DFT results

MgPtZn (space group Amm2) was studied in DFT-r2SCAN, where its interband contribution to ε$_2$ at 3 eV equals 9.6 and its interband contribution to ε$_2$ at 5 eV equals 7.1. La$_2$AuAl$_6$Si$_4$ (space group R$\bar{3}$m) was studied in DFT-r2SCAN, where its interband contribution to ε$_2$ at 3 eV equals 18 and its interband contribution to ε$_2$ at 5 eV equals 9.0.